{"compound": "dissociation of adsorbed (CH₃)₂NNH₂ into adsorbed CH₃N(CH₂)NH₂ and H on CH₂CHCH₂-precovered Ir(111) (2.9 CH₂CHCH₂ per nm²)", "system": "lateral cell area: 1.03 nm²", "method": "rev-vdW-DF2", "remark": "this method missed its lab check on clean surfaces' barriers; the layer rearranges into a higher form than its reference, and a lower one may exist; any barrier to entering the layer is left out", "TS energy vs. gas-phase reactant [eV]": -0.52}
{"compound": "reaction H2* → 2 H* on Ru(0001) precovered with 1.3 cymene per nm²", "system": "1.59 nm² cell, cymene: p-cymene", "method": "optB88-vdW//rev-vdW-DF2", "remark": "the same calculation in rev-vdW-DF2 missed its lab check on clean surfaces' barriers; any barrier to entering the layer is left out; the top lies below the separated reactants or products", "TS energy vs. gas-phase reactant [eV]": -0.37}
{"compound": "the reaction CH3CH2I* → C2H5* + I* on Mo(110) precovered with 2.3 acac per nm²", "system": "1.75 nm² cell, acac: acetylacetonate", "method": "optB88-vdW//rev-vdW-DF2", "remark": "the same calculation in rev-vdW-DF2 missed its lab check on clean surfaces' barriers; the layer has a lower arrangement that the search missed; any barrier to entering the layer is left out", "TS energy vs. gas-phase reactant [eV]": -0.37}
{"compound": "reaction N2H4* → 2 NH2* on Rh(111) precovered with 2.5 Me-amd per nm²", "system": "1.57 nm² cell, Me-amd: N,N'-dimethylacetamidinate", "method": "r2SCAN+rVV10//rev-vdW-DF2", "remark": "the same calculation in rev-vdW-DF2 missed its lab check on clean surfaces' barriers; any barrier to entering the layer is left out; the slab's lower magnetic state isn't used", "TS energy vs. gas-phase reactant [eV]": -0.89}